Calculated properties

Task: estimate the AM05 result for Pd2Ni2SiGe3 in No. 6 (+3% [100] uniaxial strain, lateral dimensions fixed).
Answer: D(E) averaged from about 0.2 eV below to about 0.2 eV above E_F 0.365 states/eV per atom